Computed values

As measured, CaIn2S4 (spinel, Fd-3m) has a density of 4.1 g/cm³. Within SCAN, calcium indium sulfide (CaIn2S4) in Cccm, #66 is found to have a density ρ of 3.83 g/cc.
Within r2SCAN+rVV10, SnGeTeS in R3m, #160 is found to have a density ρ of 5.55 g/cc, an energy above the convex hull of competing phases of 76 meV atom⁻¹ and an E_coh of 3.50 eV/atom.